When amorphous Ti91Si9 oxide is calculated with r²SCAN+rVV10 (remark: a learned potential made the glass; this method failed its lab check; its conductivities tend to be low), the κ_AF(300 K) is 1.14 W/mK and the thermal diffusivity α at 300 K is 0.444 mm²/s.